Crystal & Case & Functional & Remark & Quadrupole interaction constant eQV_zz/h for zirconium-91 [MHz] & η & Voronoi atomic spin population ρ [electrons] & Integrated s spin density inside the atomic PAW sphere [electrons] & p contribution to the site's PAW-sphere spin magnetisation [electrons] & N$_{d}$↑ − N$_{d}$↓ in the atom's PAW sphere [electrons] \\
\hline
monoclinic zirconium oxide & point defect $\mathrm{Sb_{Zr}}$, charge 0, spin 1/2, about C1 symmetry, nucleus: Zr with 7 O at 2.05 to 2.28 Å, 3.89 Å from the atom with the most spin & HSE06 & this charge is never the stable one & -21.7 & 0.36 & 0.011 & 0.002 & 0.001 & 0.009 \\